First-principles data

## CdP2O6 (space group C2/c)
r²SCAN results
elastic constant (C11): 67.5 GPa
elastic constant (C12): 33.8 GPa
elastic constant (C13): 30.7 GPa
elastic constant (C22): 94.2 GPa
elastic constant (C23): 51.7 GPa
elastic constant (C33): 72.9 GPa

## BiZrO4 (space group P-1)
r²SCAN results
electrons per atom (filled shells, Bi 6s): 1.4
band centre from the valence band top (filled shells, Bi 6s): -8.39 eV
electrons per atom (filled shells, Bi 6p): 1.1
band centre from the valence band top (filled shells, Bi 6p): -4.17 eV
electrons per atom (filled shells, Zr 4d): 1.7
band centre from the valence band top (filled shells, Zr 4d): -3.50 eV

## francium rubidium silver phosphide (FrRb2Ag3P2) (space group R-3m)
r²SCAN+rVV10 results
hole mass (in the ab plane): 0.84 m_e
hole mass (along c): 1.1 m_e

## silver gold fluoride (AgAuF6) (space group P312)
r²SCAN results
nearest neighbours (Au–F): 1.95 Å
nearest neighbours (Ag–F): 2.27 Å

## neodymium magnesium silicide (NdMgSi2) (space group I41/amd)
r²SCAN results
absorption of a small sphere in water (400 to 700 nm): 13 μm²/μm³
absorption of a small sphere in water (700 to 1350 nm): 5.3 μm²/μm³

## CrW3(PO4)6 (space group P1)
r²SCAN+U results
mean Bader basin volume (Cr): 7.5 Å³
mean Bader basin volume (W): 9.6 Å³
mean Bader basin volume (P): 2.8 Å³
mean Bader basin volume (O): 16.0 Å³

## C8H16BrCoN4O5 (space group P21/m)
r²SCAN+rVV10 results
quadrupole coupling size (Br): 344 MHz
highest NQR line (Br): 172 MHz

## Sr2MgGa4Al3 intermetallic (space group P-4m2)
r²SCAN results
colour CIELAB (L*): 81
colour CIELAB (a*): -3
colour CIELAB (b*): 0.00
colour CIELAB (C*): 3

## CsRb2SiF7 (space group P4/mbm)
r²SCAN results
shear modulus: 15.6 GPa
Young's modulus: 40.1 GPa
Poisson ratio: 0.28
density: 4.09 g/cm³
hydrostatic bulk modulus: 30.5 GPa
universal anisotropy index: 0.30

## neptunium cobalt carbide (NpCoC2) (space group Amm2), Mössbauer signal from 237Np nuclei
r²SCAN results
isomer shift against NpAl2 (Np): 10 mm/s

## Gd2Cu2Tl intermetallic (space group Cmmm)
r²SCAN results
magnetisation: 1.61 T
spin polarisation at Fermi level: 20 %

## C26H24CoN10O4S4 (space group P-1)
HSE results
theoretical band gap: 2.14 eV

## potassium promethium samarium telluride (K3Pm2SmTe6) (space group C2/m)
HSE results
remark: 4f levels left out
theoretical least direct gap: 2.46 eV
theoretical band gap with spin-orbit coupling: 1.57 eV
theoretical least direct gap with spin-orbit coupling: 2.34 eV

## KH3P2O6 (space group P21/c)
r²SCAN results
bulk over shear modulus: 2.27
longitudinal sound speed: 4.33 km/s
transverse sound speed: 2.28 km/s
mean sound speed: 2.55 km/s
Debye temperature: 325 K
minimum lattice thermal conductivity: 0.91 W/(m K)

## holmium iron boride (HoFe2B2) (space group I4/mmm)
r²SCAN results
unscreened plasma energy of free electrons: 3.95 eV
least unscreened plasma energy over polarisations: 3.52 eV
lowest plasmon: 18.65 eV
sunlight absorbed by an opaque piece: 46 %
daylight through a 10 nm film: 23 %
width of hyperbolic range: 0.00 eV

## Rh2SiBi (space group Pmc21)
r²SCAN results
bulk modulus: 142 GPa

## niobium iron ruthenium antimonide (Nb2FeRuSb2) (space group Pm)
r²SCAN results
distance to the next valence band: 0.02 eV

## yttrium iridium oxide (YIrO5) (space group C2/c)
r²SCAN results
states at the Fermi level: 0.43 per eV per atom

## TiMo4Al intermetallic (space group C2/m)
r²SCAN results
states at the Fermi level per eV per atom of its element (Ti 3d): 0.66
states at the Fermi level per eV per atom of its element (Mo 4d): 0.77
states at the Fermi level per eV per atom of its element (Al 3p): 0.33

## Al8Ta6O27F (space group P1)
r²SCAN results
elastic constant (C45): 3.5 GPa
elastic constant (C46): -0.2 GPa
elastic constant (C56): -7.3 GPa

## Cu2O (space group Pn-3m)
HSE results
theoretical least direct gap: 2.03 eV
theoretical band gap with spin-orbit coupling: 1.95 eV
experiment: band gap = 2.17 eV (300 K, direct), band gap = 2.2 eV (0 K)

## cerium cobalt chromium oxide (CeCoCr2O8) (space group Cm)
r²SCAN+U results
electron mass (at 8° from a): 4.0 m_e
electron mass (along b): 4.2 m_e
electron mass (at 8° from the normal to the ab plane): 24 m_e

## La4Ni3Sn intermetallic (space group Pmm2)
r²SCAN results
density: 7.03 g/cm³

## ordered CaNi2Sb0.5As1.5 (space group P-4m2)
r²SCAN results
plasma frequency: 3.74 eV
rms Fermi velocity: 4.02 ×10⁵ m/s
resistivity times mean free path: 15.4 ×10⁻¹⁶ Ω m²
lowest plasma frequency: 3.25 eV
highest plasma frequency: 3.96 eV
resistivity times mean free path along best axis: 13.6 ×10⁻¹⁶ Ω m²

## C16H6CuN8 (space group P-1)
r²SCAN+rVV10 results
elastic constant (C45): 0.0 GPa
elastic constant (C46): 1.3 GPa
elastic constant (C56): 0.3 GPa

## silver tantalum oxide (Ag2Ta2O7) (space group Fd-3m)
r²SCAN results
interband ε2 (3 eV): 1.0
interband ε2 (5 eV): 6.8

## Cs3CeDy3Se8 (space group R-3m)
r²SCAN+rVV10 results
nearest neighbours (Ce–Se): 2.87 Å
nearest neighbours (Dy–Se): 2.87 Å
nearest neighbours (Cs–Se): 3.58 Å

## pseudo-orthorhombic CaAl2Si2O8
r²SCAN results
mean electron effective mass: 0.52 electron masses

## Ag2SbAsS4 (space group Imma)
r²SCAN results
quadrupole coupling size (As): 2.36 MHz
highest NQR line (As): 1.32 MHz

## Ba2Si3O8 (space group P21/c)
r²SCAN results
mean electron effective mass: 0.48 electron masses

## C14H12ClNO2 (space group P-1)
r²SCAN+rVV10 results
field gradient Vzz (N): -8.07 ×10²¹ V/m²
field gradient's asymmetry (N): 0.48
quadrupole coupling size (N): 3.99 MHz
highest NQR line (N): 3.47 MHz
field gradient Vzz (Cl): 34.5 ×10²¹ V/m²
field gradient's asymmetry (Cl): 0.11

## cesium indium neptunium iodide (CsIn2NpI6) (space group R3)
r²SCAN+rVV10 shifted to the HSE06 gap results
refractive index at long wavelengths: 2.05
electronic permittivity: 4.19
refractive index at 589 nm: 2.15
birefringence at long wavelengths: 0.006
birefringence at 589 nm: 0.008
Abbe number: 14